{"formula": "Zr2CN", "sg": "R-3m", "case": "point defect Se(N), 1 in 7", "xc": "GGA-PBEsol", "unit-cell edge length a [Å]": 3.307, "cell parameter along the c axis [Å]": 16.24, "⟨d⟩ from the doped site to its 6 NNs [Å]": 2.529, "volumetric strain based on volume per atom [%]": 4.403}